Relaxed structures from a DFT study of these cases:
- a 2-atom Al cluster on bare C54-TiSi2(001)
- a single Al adatom on bare C54-TiSi2(001)
- a 3-atom Al cluster on bare C54-TiSi2(001)
- a 4-atom Al cluster on bare C54-TiSi2(001)
- a 5-atom Al cluster on bare C54-TiSi2(001)
- a 6-atom Al cluster on bare C54-TiSi2(001)

They can include metastable forms and reference structures, such as a clean host or a free molecule. Learned potentials proposed many of the starting structures, and made any amorphous part.

A slab (Al4Si64Ti32), relaxed in PBEsol with the first 48 atoms held:
100
Lattice="12.5473 0 0 -1.763 12.492 0 0 0 25" pbc="T T F"
Si 4.962 0.254 2
Ti 2.242 0.781 2
Si 12.07 1.307 2
Si 9.447 1.816 2
Ti 6.727 2.342 2
Si 4.008 2.869 2
Si 1.384 3.377 2
Ti 11.212 3.904 2
Si 8.493 4.43 2
Si 5.869 4.938 2
Ti 3.15 5.465 2
Si 0.43 5.992 2
Si 10.354 6.5 2
Ti 7.634 7.027 2
Si 4.915 7.553 2
Si 2.292 8.062 2
Ti -0.428 8.588 2
Si 9.4 9.115 2
Si 6.776 9.623 2
Ti 4.057 10.15 2
Si 1.338 10.676 2
Si -1.286 11.184 2
Ti 8.542 11.711 2
Si 5.822 12.238 2
Ti 0 0 4.127
Si 9.828 0.527 4.127
Si 7.204 1.035 4.127
Ti 4.485 1.562 4.127
Si 1.765 2.088 4.127
Si 11.689 2.596 4.127
Ti 8.97 3.123 4.127
Si 6.25 3.65 4.127
Si 3.627 4.158 4.127
Ti 0.907 4.684 4.127
Si 10.735 5.211 4.127
Si 8.111 5.719 4.127
Ti 5.392 6.246 4.127
Si 2.673 6.773 4.127
Si 0.049 7.281 4.127
Ti 9.877 7.807 4.127
Si 7.158 8.334 4.127
Si 4.534 8.842 4.127
Ti 1.814 9.369 4.127
Si -0.905 9.896 4.127
Si 9.019 10.404 4.127
Ti 6.299 10.93 4.127
Si 3.58 11.457 4.127
Si 0.956 11.965 4.127
Si 8.039 2.099 6.249
Ti 2.693 3.106 6.243
Si 0.916 8.319 6.244
Si 2.73 10.429 6.249
Ti 4.509 12.491 6.239
Si 3.543 0.551 6.271
Si 0.901 1.055 6.254
Ti 10.748 1.571 6.303
Si 5.413 2.563 6.268
Si -0.023 3.668 6.263
Si 9.873 4.195 6.262
Ti 7.175 4.675 6.28
Si 4.477 5.166 6.251
Si 1.84 5.672 6.265
Ti -0.867 6.244 6.273
Si 8.955 6.782 6.277
Si 6.315 7.281 6.303
Ti 3.607 7.797 6.328
Si 10.8 8.819 6.303
Ti 8.076 9.39 6.284
Si 5.371 9.926 6.32
Ti 0.03 10.931 6.322
Si 9.871 11.44 6.284
Si 7.219 11.974 6.259
Si 7.68 3.296 8.349
Si 11.216 0.132 8.38
Ti 8.537 0.816 8.366
Si 5.799 1.241 8.387
Si 3.107 1.825 8.397
Ti 0.4 2.366 8.387
Si 10.245 3.025 8.368
Ti 4.914 3.807 8.389
Si 2.255 4.363 8.402
Si -0.338 4.922 8.367
Ti 9.41 5.511 8.414
Si 6.578 5.922 8.41
Si 4.089 6.276 8.377
Ti 1.492 7.013 8.351
Si 11.39 7.546 8.425
Si 8.564 8.098 8.371
Si 3.156 9.314 8.361
Si 0.602 9.455 8.369
Ti 10.359 10.117 8.442
Si 7.576 10.764 8.446
Si 4.982 11.303 8.447
Ti 2.207 11.736 8.382
Si -0.524 12.398 8.365
Ti 5.853 8.59 8.454
Al 7.546 6.89 10.381
Al 10.066 7.743 10.428
Al 8.038 9.525 10.538
Al 8.52 8.056 12.67

A slab (Al5Si64Ti32), relaxed in r2SCAN+rVV10 with the first 48 atoms held:
101
Lattice="12.5473 0 0 -1.763 12.492 0 0 0 25" pbc="T T F"
Si 4.962 0.254 2
Ti 2.242 0.781 2
Si 12.07 1.307 2
Si 9.447 1.816 2
Ti 6.727 2.342 2
Si 4.008 2.869 2
Si 1.384 3.377 2
Ti 11.212 3.904 2
Si 8.493 4.43 2
Si 5.869 4.938 2
Ti 3.15 5.465 2
Si 0.43 5.992 2
Si 10.354 6.5 2
Ti 7.634 7.027 2
Si 4.915 7.553 2
Si 2.292 8.062 2
Ti -0.428 8.588 2
Si 9.4 9.115 2
Si 6.776 9.623 2
Ti 4.057 10.15 2
Si 1.338 10.676 2
Si -1.286 11.184 2
Ti 8.542 11.711 2
Si 5.822 12.238 2
Ti 0 0 4.127
Si 9.828 0.527 4.127
Si 7.204 1.035 4.127
Ti 4.485 1.562 4.127
Si 1.765 2.088 4.127
Si 11.689 2.596 4.127
Ti 8.97 3.123 4.127
Si 6.25 3.65 4.127
Si 3.627 4.158 4.127
Ti 0.907 4.684 4.127
Si 10.735 5.211 4.127
Si 8.111 5.719 4.127
Ti 5.392 6.246 4.127
Si 2.673 6.773 4.127
Si 0.049 7.281 4.127
Ti 9.877 7.807 4.127
Si 7.158 8.334 4.127
Si 4.534 8.842 4.127
Ti 1.814 9.369 4.127
Si -0.905 9.896 4.127
Si 9.019 10.404 4.127
Ti 6.299 10.93 4.127
Si 3.58 11.457 4.127
Si 0.956 11.965 4.127
Si 9.867 4.196 6.24
Ti 11.651 6.236 6.24
Ti 8.108 9.371 6.235
Si 9.89 11.416 6.242
Ti 6.283 0 6.333
Si 3.558 0.541 6.279
Si 0.915 1.034 6.25
Ti 10.755 1.563 6.326
Si 8.048 2.098 6.262
Si 5.407 2.615 6.288
Ti 2.68 3.124 6.278
Si -0.047 3.68 6.272
Ti 7.18 4.694 6.306
Si 4.456 5.21 6.296
Si 1.86 5.69 6.309
Si 8.927 6.817 6.264
Si 6.305 7.317 6.297
Ti 3.592 7.822 6.287
Si 0.883 8.298 6.264
Si 10.82 8.806 6.269
Si 5.34 9.912 6.337
Si 2.773 10.405 6.294
Ti 0.033 10.919 6.302
Si 7.252 11.919 6.288
Si 11.267 0.019 8.352
Ti 8.655 0.805 8.363
Si 5.732 1.413 8.399
Si 3.118 1.781 8.395
Ti 0.302 2.303 8.358
Si 10.243 3.112 8.366
Si 7.713 3.257 8.375
Si -0.446 4.946 8.417
Ti 9.45 5.547 8.381
Si 6.842 6.111 8.388
Si 4.101 6.54 8.391
Ti 1.374 6.987 8.436
Si 11.232 7.529 8.379
Si 8.544 8.122 8.406
Si 0.456 9.441 8.38
Ti 10.376 10.098 8.397
Si 7.691 10.607 8.441
Ti 2.208 11.729 8.422
Si -0.512 12.362 8.363
Ti 4.934 3.953 8.467
Si 2.023 4.276 8.479
Ti 5.802 8.597 8.498
Si 2.937 9.129 8.454
Si 5.228 11.238 8.54
Al 3.037 5.326 10.404
Al 3.788 10.469 10.382
Al 5.62 6.12 10.468
Al 3.711 7.907 10.608
Al 4.16 6.023 12.703

A slab (Al5Si64Ti32), relaxed in r2SCAN+rVV10 with the first 48 atoms held:
101
Lattice="12.5473 0 0 -1.763 12.492 0 0 0 25" pbc="T T F"
Si 4.962 0.254 2
Ti 2.242 0.781 2
Si 12.07 1.307 2
Si 9.447 1.816 2
Ti 6.727 2.342 2
Si 4.008 2.869 2
Si 1.384 3.377 2
Ti 11.212 3.904 2
Si 8.493 4.43 2
Si 5.869 4.938 2
Ti 3.15 5.465 2
Si 0.43 5.992 2
Si 10.354 6.5 2
Ti 7.634 7.027 2
Si 4.915 7.553 2
Si 2.292 8.062 2
Ti -0.428 8.588 2
Si 9.4 9.115 2
Si 6.776 9.623 2
Ti 4.057 10.15 2
Si 1.338 10.676 2
Si -1.286 11.184 2
Ti 8.542 11.711 2
Si 5.822 12.238 2
Ti 0 0 4.127
Si 9.828 0.527 4.127
Si 7.204 1.035 4.127
Ti 4.485 1.562 4.127
Si 1.765 2.088 4.127
Si 11.689 2.596 4.127
Ti 8.97 3.123 4.127
Si 6.25 3.65 4.127
Si 3.627 4.158 4.127
Ti 0.907 4.684 4.127
Si 10.735 5.211 4.127
Si 8.111 5.719 4.127
Ti 5.392 6.246 4.127
Si 2.673 6.773 4.127
Si 0.049 7.281 4.127
Ti 9.877 7.807 4.127
Si 7.158 8.334 4.127
Si 4.534 8.842 4.127
Ti 1.814 9.369 4.127
Si -0.905 9.896 4.127
Si 9.019 10.404 4.127
Ti 6.299 10.93 4.127
Si 3.58 11.457 4.127
Si 0.956 11.965 4.127
Si 8.08 2.048 6.241
Si 4.487 5.205 6.248
Ti 11.659 6.234 6.246
Si 6.305 7.3 6.23
Si 5.355 9.94 6.246
Ti 4.531 12.489 6.236
Si 3.519 0.539 6.336
Si 0.953 1.04 6.291
Ti 10.768 1.542 6.302
Si 5.449 2.545 6.277
Ti 2.72 3.113 6.336
Si -0.008 3.665 6.272
Si 9.879 4.167 6.261
Ti 7.178 4.683 6.329
Si 1.83 5.728 6.284
Si 8.941 6.813 6.321
Ti 3.611 7.815 6.325
Si 0.884 8.334 6.285
Si 10.817 8.808 6.322
Ti 8.078 9.358 6.259
Si 2.723 10.456 6.278
Ti 0.017 10.947 6.283
Si 9.862 11.416 6.273
Si 7.242 11.926 6.259
Si 7.72 3.155 8.345
Ti 5.076 3.909 8.347
Ti 5.815 8.639 8.332
Si 0.485 9.619 8.345
Si 11.176 0.064 8.377
Ti 8.551 0.726 8.394
Si 5.879 1.241 8.438
Ti 0.384 2.375 8.418
Si 10.243 2.981 8.357
Si 2.185 4.539 8.389
Si -0.4 4.919 8.385
Ti 9.345 5.437 8.421
Si 6.691 6.242 8.369
Si 4.161 6.331 8.367
Si 11.193 7.345 8.415
Si 3.238 9.269 8.369
Si 7.571 10.675 8.361
Si 4.958 11.204 8.39
Si -0.669 12.287 8.424
Si 3.443 1.838 8.537
Ti 1.411 7.09 8.465
Si 8.443 8.133 8.504
Ti 10.332 10.087 8.48
Ti 2.198 11.693 8.517
Al 1.968 1.127 10.371
Al -0.515 8.522 10.435
Al 1.984 9.284 10.432
Al 9.732 7.35 10.469
Al 0.135 11.085 10.52

A slab (Al5Si64Ti32), relaxed in r2SCAN+rVV10 with the first 48 atoms held:
101
Lattice="12.5473 0 0 -1.763 12.492 0 0 0 25" pbc="T T F"
Si 4.962 0.254 2
Ti 2.242 0.781 2
Si 12.07 1.307 2
Si 9.447 1.816 2
Ti 6.727 2.342 2
Si 4.008 2.869 2
Si 1.384 3.377 2
Ti 11.212 3.904 2
Si 8.493 4.43 2
Si 5.869 4.938 2
Ti 3.15 5.465 2
Si 0.43 5.992 2
Si 10.354 6.5 2
Ti 7.634 7.027 2
Si 4.915 7.553 2
Si 2.292 8.062 2
Ti -0.428 8.588 2
Si 9.4 9.115 2
Si 6.776 9.623 2
Ti 4.057 10.15 2
Si 1.338 10.676 2
Si -1.286 11.184 2
Ti 8.542 11.711 2
Si 5.822 12.238 2
Ti 0 0 4.127
Si 9.828 0.527 4.127
Si 7.204 1.035 4.127
Ti 4.485 1.562 4.127
Si 1.765 2.088 4.127
Si 11.689 2.596 4.127
Ti 8.97 3.123 4.127
Si 6.25 3.65 4.127
Si 3.627 4.158 4.127
Ti 0.907 4.684 4.127
Si 10.735 5.211 4.127
Si 8.111 5.719 4.127
Ti 5.392 6.246 4.127
Si 2.673 6.773 4.127
Si 0.049 7.281 4.127
Ti 9.877 7.807 4.127
Si 7.158 8.334 4.127
Si 4.534 8.842 4.127
Ti 1.814 9.369 4.127
Si -0.905 9.896 4.127
Si 9.019 10.404 4.127
Ti 6.299 10.93 4.127
Si 3.58 11.457 4.127
Si 0.956 11.965 4.127
Si 0.903 1.054 6.241
Ti 2.693 3.109 6.233
Si -0.026 3.67 6.247
Si 0.912 8.297 6.234
Si 2.724 10.413 6.244
Ti 6.256 0.009 6.287
Si 3.532 0.56 6.273
Ti 10.758 1.572 6.316
Si 8.033 2.077 6.296
Si 5.448 2.558 6.298
Si 9.893 4.207 6.299
Ti 7.173 4.693 6.274
Si 4.478 5.167 6.267
Si 1.861 5.665 6.261
Ti -0.857 6.245 6.269
Si 8.935 6.79 6.344
Si 6.321 7.277 6.274
Ti 3.604 7.792 6.317
Si 10.813 8.795 6.321
Ti 8.079 9.385 6.277
Si 5.369 9.917 6.275
Ti 0.034 10.921 6.328
Si 9.874 11.447 6.268
Si 7.216 11.977 6.293
Si 7.715 3.405 8.343
Si 11.278 0.126 8.362
Si 3.137 1.866 8.427
Ti 0.496 2.391 8.377
Si 10.438 3.027 8.398
Ti 5.008 3.857 8.45
Si 2.322 4.377 8.398
Si -0.305 4.895 8.357
Si 6.571 6.043 8.408
Si 4.1 6.319 8.38
Ti 1.464 6.978 8.36
Si 8.545 8.221 8.429
Ti 5.773 8.598 8.418
Si 3.059 9.279 8.361
Si 0.533 9.364 8.359
Ti 10.389 10.149 8.43
Si 7.568 10.74 8.406
Si 4.966 11.145 8.381
Ti 2.105 11.682 8.356
Si -0.513 12.44 8.36
Ti 8.544 0.823 8.474
Si 5.574 1.156 8.491
Ti 9.398 5.505 8.54
Si 11.296 7.506 8.496
Al 6.696 2.222 10.339
Al 9.165 3.101 10.442
Al 7.155 4.771 10.523
Al 7.39 7.357 10.464
Al 9.955 8.101 10.469

A slab (Al5Si64Ti32), relaxed in r2SCAN+rVV10 with the first 48 atoms held:
101
Lattice="12.5473 0 0 -1.763 12.492 0 0 0 25" pbc="T T F"
Si 4.962 0.254 2
Ti 2.242 0.781 2
Si 12.07 1.307 2
Si 9.447 1.816 2
Ti 6.727 2.342 2
Si 4.008 2.869 2
Si 1.384 3.377 2
Ti 11.212 3.904 2
Si 8.493 4.43 2
Si 5.869 4.938 2
Ti 3.15 5.465 2
Si 0.43 5.992 2
Si 10.354 6.5 2
Ti 7.634 7.027 2
Si 4.915 7.553 2
Si 2.292 8.062 2
Ti -0.428 8.588 2
Si 9.4 9.115 2
Si 6.776 9.623 2
Ti 4.057 10.15 2
Si 1.338 10.676 2
Si -1.286 11.184 2
Ti 8.542 11.711 2
Si 5.822 12.238 2
Ti 0 0 4.127
Si 9.828 0.527 4.127
Si 7.204 1.035 4.127
Ti 4.485 1.562 4.127
Si 1.765 2.088 4.127
Si 11.689 2.596 4.127
Ti 8.97 3.123 4.127
Si 6.25 3.65 4.127
Si 3.627 4.158 4.127
Ti 0.907 4.684 4.127
Si 10.735 5.211 4.127
Si 8.111 5.719 4.127
Ti 5.392 6.246 4.127
Si 2.673 6.773 4.127
Si 0.049 7.281 4.127
Ti 9.877 7.807 4.127
Si 7.158 8.334 4.127
Si 4.534 8.842 4.127
Ti 1.814 9.369 4.127
Si -0.905 9.896 4.127
Si 9.019 10.404 4.127
Ti 6.299 10.93 4.127
Si 3.58 11.457 4.127
Si 0.956 11.965 4.127
Ti 6.29 0.009 6.227
Si 8.072 2.056 6.242
Si 9.886 4.166 6.246
Si 6.301 7.34 6.248
Ti 8.083 9.374 6.223
Si 9.865 11.418 6.245
Si 3.523 0.536 6.287
Si 0.946 1.043 6.324
Ti 10.758 1.547 6.326
Si 5.439 2.557 6.301
Ti 2.716 3.102 6.284
Si -0.017 3.66 6.32
Ti 7.187 4.706 6.335
Si 4.473 5.218 6.302
Si 1.845 5.7 6.286
Ti 11.654 6.24 6.261
Si 8.934 6.83 6.272
Ti 3.604 7.825 6.307
Si 0.908 8.288 6.269
Si 10.82 8.801 6.262
Si 5.346 9.95 6.27
Si 2.727 10.436 6.258
Si 7.24 11.921 6.275
Ti 0.021 10.919 6.356
Ti 9.264 5.463 8.349
Ti 8.582 0.737 8.377
Si 10.183 3.043 8.376
Si 7.672 3.142 8.352
Ti 5.018 3.9 8.411
Si 2.24 4.352 8.396
Si -0.616 4.968 8.431
Si 6.713 6.296 8.393
Si 4.25 6.517 8.426
Ti 1.426 6.959 8.446
Si 11.067 7.522 8.377
Si 8.478 8.165 8.431
Ti 5.828 8.711 8.39
Si 3.099 9.274 8.355
Si 0.54 9.396 8.376
Ti 10.351 10.076 8.371
Si 7.679 10.596 8.413
Si 4.937 11.291 8.41
Ti 2.205 11.701 8.425
Si 9.44 12.482 8.372
Si 5.858 1.183 8.466
Si 3.402 1.844 8.491
Ti 0.424 2.363 8.486
Si -0.627 12.308 8.476
Al 2.482 0.485 10.411
Al 0.7 4.856 10.44
Al 3.298 5.568 10.414
Al 2.543 3.016 10.639
Al 2.13 4.854 12.714

A slab (Al5Si64Ti32), relaxed in r2SCAN+rVV10 with the first 48 atoms held:
101
Lattice="12.5473 0 0 -1.763 12.492 0 0 0 25" pbc="T T F"
Si 4.962 0.254 2
Ti 2.242 0.781 2
Si 12.07 1.307 2
Si 9.447 1.816 2
Ti 6.727 2.342 2
Si 4.008 2.869 2
Si 1.384 3.377 2
Ti 11.212 3.904 2
Si 8.493 4.43 2
Si 5.869 4.938 2
Ti 3.15 5.465 2
Si 0.43 5.992 2
Si 10.354 6.5 2
Ti 7.634 7.027 2
Si 4.915 7.553 2
Si 2.292 8.062 2
Ti -0.428 8.588 2
Si 9.4 9.115 2
Si 6.776 9.623 2
Ti 4.057 10.15 2
Si 1.338 10.676 2
Si -1.286 11.184 2
Ti 8.542 11.711 2
Si 5.822 12.238 2
Ti 0 0 4.127
Si 9.828 0.527 4.127
Si 7.204 1.035 4.127
Ti 4.485 1.562 4.127
Si 1.765 2.088 4.127
Si 11.689 2.596 4.127
Ti 8.97 3.123 4.127
Si 6.25 3.65 4.127
Si 3.627 4.158 4.127
Ti 0.907 4.684 4.127
Si 10.735 5.211 4.127
Si 8.111 5.719 4.127
Ti 5.392 6.246 4.127
Si 2.673 6.773 4.127
Si 0.049 7.281 4.127
Ti 9.877 7.807 4.127
Si 7.158 8.334 4.127
Si 4.534 8.842 4.127
Ti 1.814 9.369 4.127
Si -0.905 9.896 4.127
Si 9.019 10.404 4.127
Ti 6.299 10.93 4.127
Si 3.58 11.457 4.127
Si 0.956 11.965 4.127
Si 0.912 1.033 6.246
Si 9.867 4.197 6.237
Ti 11.651 6.236 6.236
Ti 8.11 9.369 6.23
Si 9.897 11.409 6.236
Ti 6.283 0 6.345
Si 3.562 0.542 6.268
Ti 10.756 1.562 6.332
Si 8.053 2.101 6.257
Si 5.404 2.618 6.279
Ti 2.678 3.127 6.275
Si -0.049 3.685 6.272
Ti 7.178 4.694 6.31
Si 4.455 5.218 6.294
Si 1.859 5.691 6.307
Si 8.924 6.816 6.261
Si 6.308 7.318 6.291
Ti 3.593 7.825 6.286
Si 0.88 8.294 6.257
Si 10.819 8.799 6.268
Si 5.337 9.913 6.328
Si 2.773 10.4 6.291
Ti 0.037 10.913 6.307
Si 7.254 11.913 6.284
Si 11.27 0 8.343
Ti 8.657 0.801 8.355
Si 5.721 1.44 8.396
Si 3.114 1.77 8.376
Ti 0.292 2.3 8.355
Si 10.24 3.127 8.369
Si 7.717 3.242 8.37
Si -0.443 4.958 8.422
Ti 9.447 5.551 8.379
Si 6.833 6.12 8.387
Si 4.091 6.553 8.397
Ti 1.374 6.986 8.431
Si 11.23 7.517 8.373
Si 8.538 8.121 8.4
Si 0.458 9.421 8.369
Ti 10.376 10.086 8.399
Si 7.695 10.595 8.445
Ti 2.206 11.735 8.412
Si -0.521 12.365 8.361
Ti 4.94 3.962 8.457
Si 2.013 4.267 8.484
Ti 5.797 8.598 8.488
Si 2.946 9.124 8.455
Si 5.244 11.223 8.535
Al 3.038 5.319 10.401
Al 3.788 10.485 10.372
Al 5.608 6.113 10.465
Al 3.706 7.919 10.629
Al 4.121 6.09 12.715

A slab (Al5Si64Ti32), relaxed in RPBE with the first 48 atoms held:
101
Lattice="12.5473 0 0 -1.763 12.492 0 0 0 25" pbc="T T F"
Si 4.962 0.254 2
Ti 2.242 0.781 2
Si 12.07 1.307 2
Si 9.447 1.816 2
Ti 6.727 2.342 2
Si 4.008 2.869 2
Si 1.384 3.377 2
Ti 11.212 3.904 2
Si 8.493 4.43 2
Si 5.869 4.938 2
Ti 3.15 5.465 2
Si 0.43 5.992 2
Si 10.354 6.5 2
Ti 7.634 7.027 2
Si 4.915 7.553 2
Si 2.292 8.062 2
Ti -0.428 8.588 2
Si 9.4 9.115 2
Si 6.776 9.623 2
Ti 4.057 10.15 2
Si 1.338 10.676 2
Si -1.286 11.184 2
Ti 8.542 11.711 2
Si 5.822 12.238 2
Ti 0 0 4.127
Si 9.828 0.527 4.127
Si 7.204 1.035 4.127
Ti 4.485 1.562 4.127
Si 1.765 2.088 4.127
Si 11.689 2.596 4.127
Ti 8.97 3.123 4.127
Si 6.25 3.65 4.127
Si 3.627 4.158 4.127
Ti 0.907 4.684 4.127
Si 10.735 5.211 4.127
Si 8.111 5.719 4.127
Ti 5.392 6.246 4.127
Si 2.673 6.773 4.127
Si 0.049 7.281 4.127
Ti 9.877 7.807 4.127
Si 7.158 8.334 4.127
Si 4.534 8.842 4.127
Ti 1.814 9.369 4.127
Si -0.905 9.896 4.127
Si 9.019 10.404 4.127
Ti 6.299 10.93 4.127
Si 3.58 11.457 4.127
Si 0.956 11.965 4.127
Ti 6.287 0.002 6.288
Si 0.951 1.041 6.331
Ti 10.761 1.549 6.298
Si 8.062 2.063 6.286
Si 5.443 2.565 6.308
Si -0.019 3.66 6.312
Si 9.902 4.148 6.306
Ti 7.186 4.678 6.34
Si 4.48 5.21 6.29
Si 1.833 5.723 6.327
Ti 11.662 6.233 6.289
Si 6.322 7.282 6.267
Ti 3.613 7.81 6.338
Si 0.882 8.338 6.334
Ti 8.086 9.353 6.301
Si 5.362 9.928 6.278
Si 2.724 10.446 6.32
Ti 0.015 10.947 6.331
Si 9.849 11.445 6.328
Si 7.239 11.94 6.293
Si 3.526 0.539 6.375
Ti 2.713 3.116 6.358
Si 8.949 6.793 6.362
Si 10.821 8.809 6.366
Si 10.261 2.9 8.429
Si 7.704 3.197 8.419
Ti 5.047 3.923 8.438
Si 6.717 6.188 8.432
Si 4.16 6.379 8.431
Ti 5.841 8.622 8.402
Si 3.235 9.228 8.425
Si 0.491 9.635 8.444
Si 7.6 10.702 8.413
Si 4.991 11.152 8.447
Si 11.193 0.191 8.469
Ti 8.521 0.727 8.476
Si 5.843 1.322 8.477
Ti 0.404 2.378 8.51
Si 2.221 4.521 8.462
Si -0.394 4.92 8.459
Ti 9.363 5.408 8.508
Si 11.195 7.35 8.502
Si -0.639 12.283 8.519
Si 3.348 1.853 8.589
Ti 1.418 7.082 8.552
Si 8.483 8.098 8.565
Ti 10.315 10.107 8.559
Ti 2.235 11.705 8.598
Al 1.943 1.168 10.533
Al 9.723 7.318 10.616
Al -0.521 8.543 10.573
Al 2.038 9.262 10.56
Al 0.203 11.109 10.68

A slab (Al5Si64Ti32), relaxed in PBEsol with the first 48 atoms held:
101
Lattice="12.5473 0 0 -1.763 12.492 0 0 0 25" pbc="T T F"
Si 4.962 0.254 2
Ti 2.242 0.781 2
Si 12.07 1.307 2
Si 9.447 1.816 2
Ti 6.727 2.342 2
Si 4.008 2.869 2
Si 1.384 3.377 2
Ti 11.212 3.904 2
Si 8.493 4.43 2
Si 5.869 4.938 2
Ti 3.15 5.465 2
Si 0.43 5.992 2
Si 10.354 6.5 2
Ti 7.634 7.027 2
Si 4.915 7.553 2
Si 2.292 8.062 2
Ti -0.428 8.588 2
Si 9.4 9.115 2
Si 6.776 9.623 2
Ti 4.057 10.15 2
Si 1.338 10.676 2
Si -1.286 11.184 2
Ti 8.542 11.711 2
Si 5.822 12.238 2
Ti 0 0 4.127
Si 9.828 0.527 4.127
Si 7.204 1.035 4.127
Ti 4.485 1.562 4.127
Si 1.765 2.088 4.127
Si 11.689 2.596 4.127
Ti 8.97 3.123 4.127
Si 6.25 3.65 4.127
Si 3.627 4.158 4.127
Ti 0.907 4.684 4.127
Si 10.735 5.211 4.127
Si 8.111 5.719 4.127
Ti 5.392 6.246 4.127
Si 2.673 6.773 4.127
Si 0.049 7.281 4.127
Ti 9.877 7.807 4.127
Si 7.158 8.334 4.127
Si 4.534 8.842 4.127
Ti 1.814 9.369 4.127
Si -0.905 9.896 4.127
Si 9.019 10.404 4.127
Ti 6.299 10.93 4.127
Si 3.58 11.457 4.127
Si 0.956 11.965 4.127
Si 8.073 2.069 6.244
Si 4.486 5.211 6.247
Ti 11.665 6.231 6.248
Si 6.31 7.284 6.225
Si 5.374 9.916 6.234
Si 7.225 11.944 6.246
Ti 6.291 0.001 6.272
Si 3.537 0.532 6.324
Si 0.938 1.044 6.28
Ti 10.758 1.55 6.277
Si 5.429 2.575 6.258
Ti 2.71 3.12 6.324
Si -0.006 3.66 6.268
Si 9.885 4.164 6.258
Ti 7.181 4.682 6.306
Si 1.822 5.732 6.279
Si 8.959 6.791 6.31
Ti 3.616 7.806 6.298
Si 0.897 8.33 6.281
Si 10.806 8.811 6.317
Ti 8.082 9.356 6.266
Si 2.714 10.443 6.279
Ti 0.016 10.949 6.276
Si 9.862 11.437 6.281
Si 10.265 2.94 8.347
Si 7.708 3.211 8.346
Ti 5.026 3.925 8.347
Ti 5.853 8.611 8.321
Si 3.255 9.218 8.349
Si 0.483 9.633 8.336
Si 7.601 10.724 8.336
Si 11.193 0.158 8.39
Ti 8.517 0.74 8.373
Si 5.837 1.377 8.391
Ti 0.411 2.372 8.411
Si 2.212 4.541 8.382
Si -0.396 4.909 8.381
Ti 9.376 5.425 8.42
Si 6.719 6.184 8.351
Si 4.156 6.383 8.356
Si 11.197 7.36 8.4
Si 5.013 11.108 8.365
Si -0.646 12.279 8.411
Si 3.346 1.827 8.484
Ti 1.41 7.089 8.456
Si 8.494 8.086 8.459
Ti 10.32 10.105 8.47
Ti 2.237 11.693 8.502
Al 1.934 1.145 10.39
Al -0.522 8.548 10.429
Al 2.004 9.26 10.418
Al 9.738 7.332 10.473
Al 0.202 11.102 10.52

A slab (Al5Si64Ti32), relaxed in RPBE with the first 48 atoms held:
101
Lattice="12.5473 0 0 -1.763 12.492 0 0 0 25" pbc="T T F"
Si 4.962 0.254 2
Ti 2.242 0.781 2
Si 12.07 1.307 2
Si 9.447 1.816 2
Ti 6.727 2.342 2
Si 4.008 2.869 2
Si 1.384 3.377 2
Ti 11.212 3.904 2
Si 8.493 4.43 2
Si 5.869 4.938 2
Ti 3.15 5.465 2
Si 0.43 5.992 2
Si 10.354 6.5 2
Ti 7.634 7.027 2
Si 4.915 7.553 2
Si 2.292 8.062 2
Ti -0.428 8.588 2
Si 9.4 9.115 2
Si 6.776 9.623 2
Ti 4.057 10.15 2
Si 1.338 10.676 2
Si -1.286 11.184 2
Ti 8.542 11.711 2
Si 5.822 12.238 2
Ti 0 0 4.127
Si 9.828 0.527 4.127
Si 7.204 1.035 4.127
Ti 4.485 1.562 4.127
Si 1.765 2.088 4.127
Si 11.689 2.596 4.127
Ti 8.97 3.123 4.127
Si 6.25 3.65 4.127
Si 3.627 4.158 4.127
Ti 0.907 4.684 4.127
Si 10.735 5.211 4.127
Si 8.111 5.719 4.127
Ti 5.392 6.246 4.127
Si 2.673 6.773 4.127
Si 0.049 7.281 4.127
Ti 9.877 7.807 4.127
Si 7.158 8.334 4.127
Si 4.534 8.842 4.127
Ti 1.814 9.369 4.127
Si -0.905 9.896 4.127
Si 9.019 10.404 4.127
Ti 6.299 10.93 4.127
Si 3.58 11.457 4.127
Si 0.956 11.965 4.127
Ti 6.287 0.008 6.269
Si 3.531 0.533 6.332
Ti 10.757 1.548 6.333
Si 8.058 2.07 6.281
Si 5.438 2.565 6.337
Ti 2.712 3.106 6.334
Si 9.893 4.159 6.285
Ti 7.183 4.705 6.347
Si 4.46 5.226 6.348
Si 1.843 5.703 6.335
Ti 11.655 6.239 6.3
Si 8.934 6.814 6.304
Si 6.317 7.319 6.293
Ti 3.604 7.819 6.319
Si 0.897 8.302 6.313
Si 10.819 8.808 6.304
Ti 8.084 9.375 6.271
Si 5.349 9.936 6.305
Si 2.74 10.42 6.303
Si 9.855 11.435 6.29
Si 7.239 11.936 6.306
Si 0.949 1.037 6.361
Si -0.017 3.653 6.356
Ti 0.024 10.923 6.371
Si 11.224 0.066 8.44
Si 10.211 3.002 8.437
Si 7.669 3.194 8.411
Ti 9.283 5.457 8.434
Si 11.1 7.536 8.447
Si 3.121 9.209 8.429
Si 0.532 9.453 8.446
Ti 8.578 0.76 8.461
Si 5.854 1.225 8.517
Ti 5.011 3.912 8.495
Si 2.229 4.352 8.498
Si -0.595 4.951 8.495
Si 6.682 6.215 8.463
Si 4.206 6.573 8.512
Ti 1.396 6.973 8.536
Si 8.496 8.097 8.47
Ti 5.855 8.697 8.472
Ti 10.326 10.085 8.458
Si 7.656 10.657 8.456
Si 4.98 11.263 8.458
Ti 2.246 11.692 8.512
Si -0.583 12.275 8.547
Si 3.358 1.839 8.575
Ti 0.42 2.343 8.565
Al 3.303 5.594 10.548
Al 2.502 0.439 10.552
Al 0.662 4.885 10.583
Al 2.499 2.997 10.789
Al 2.133 4.881 12.881
